First-principles data

Q: What does ωB97M-V//ωB97X-D3(BJ) give for the gas-phase dissociative electron attachment e⁻ + AlMe(hfac) → Al(hfac) + CH3⁻ (hfac: hexafluoroacetylacetonato) (remark: not checked against measurements)?
A: The thermochemical threshold energy at 0 K is 2.94 eV.

Q: What does B2GP-PLYP-D3(BJ)//ωB97X-D3(BJ) give for the Br-loss channel forming IrO2Br⁻ in DEA to gaseous IrO2Br2 (remark: not checked against measurements; spin-contaminated)?
A: The thermochemical threshold energy at 0 K is -1.79 eV.

Q: What does ωB97M-V//ωB97X-D3(BJ) give for dissociative electron ionisation of an isolated HCN molecule into CN⁺, atomic hydrogen and 2 outgoing electrons (parent molecule: hydrogen cyanide)?
A: The thermochemical threshold energy at 0 K is 19.48 eV.

Task: estimate the ωB97M-V//ωB97X-D3(BJ) result for the gas-phase dissociative ionization e⁻ + GeMeBr2 → GeBr2⁺ + CH3 + 2 e⁻ (remark: not checked against measurements).
Answer: thermochemical threshold energy at 0 K 10.92 eV